First-principles data

Crystal	Space group	Theory	Average volume per atom [Å³ per atom]
PbGeSi	P-3m1, No. 164	SevenNet-l3i5 (machine-learned potential)	26.9